DFT results

Compound & Symmetry & Functional & Remark & Calculated bandgap [eV] \\
\hline
rhombohedral NaRuF6 & R-3 & DFT-HSE06 & doubtful: it relaxed to a cell whose proportions differ from the given one's by over 8% & 3.8 \\